{"compound": "bare W(110)", "system": "full inhibitor layer of acetic acid (bound by AcOH → C2H3O2* + ½ H2), 1.48 nm² cell, 7.4 molecules per nm²", "method": "r2SCAN+rVV10", "work function [eV]": 2.82}
{"compound": "one Ir atom on free-standing graphene with a divacancy", "system": "where it lands, in a periodic sheet of 70 atoms", "method": "r2SCAN+rVV10", "work function (on the atom's side) [eV]": 4.47}
{"compound": "pseudomorphic Co on clean TaC(100)", "system": "2-monolayer film", "method": "r2SCAN+rVV10", "work function [eV]": 4.22, "shortest distance from the first layer to substrate C [Å]": 1.94, "Bader charge per atom of the first layer [e]": 0.01, "magnitude of the top layer's Hirshfeld spin moment per atom [μB]": 2.04, "top layer's d-band centre relative to the Fermi level [eV]": -1.65}
{"compound": "an adlayer of atomic C on Ru(10-11)", "system": "0.93 nm² cell", "method": "rev-vdW-DF2", "remark": "the surface itself rearranges", "work function (11.9 per nm²) [eV]": 5.74, "mean Bader charge per adsorbate (11.9 per nm²) [e]": -0.63, "work function (13.0 per nm²) [eV]": 5.55, "mean Bader charge per adsorbate (13.0 per nm²) [e]": -0.64, "work function (15.1 per nm²) [eV]": 5.78, "mean Bader charge per adsorbate (15.1 per nm²) [e]": -0.64}
{"compound": "adlayer of CoCp on Si-terminated CoSi2(111)", "system": "A = 1.49 nm²", "method": "rev-vdW-DF2", "work function (4.7 per nm²) [eV]": 4.59, "mean Bader charge per adsorbate (4.7 per nm²) [e]": -0.19}
{"compound": "initially bare NiAl(110), after adsorbing 4.3 N per nm²", "system": "0.92 nm² cell", "method": "RPBE//r2SCAN+rVV10", "remark": "a rebuilt layer, which a real surface needn't reach; r2SCAN+rVV10 missed its lab check on level shifts", "work function [eV]": 4.43, "change in work function from the unmodified surface [eV]": -0.19}
{"compound": "initially unpassivated nickel (111) surface with chlorine adsorbed to an areal density of 1.6 atoms/nm²", "system": "cell area 0.62 nm²", "method": "r2SCAN+rVV10", "remark": "this method missed its lab check on level shifts", "work function [eV]": 4.97, "change in work function from the unmodified surface [eV]": 0.03}
{"compound": "layer of I adatoms on Si-terminated PtSi (011) (axes b < a < c)", "system": "A = 1.58 nm²", "method": "rev-vdW-DF2", "remark": "lies above a mixture of thinner and denser layers in rev-vdW-DF2", "work function (8.9 per nm²) [eV]": 4.82, "mean Bader charge per adsorbate (8.9 per nm²) [e]": -0.21}